According to r²SCAN, Cd2Hg3STe4 (R3m) (remark: without LO-TO splitting) has a highest Γ-point phonon frequency of 261 cm-1. According to r²SCAN+D3(BJ), W4S3Se5 (P3m1) (remark: without LO-TO splitting) has a highest Γ-point phonon frequency of 422 cm-1.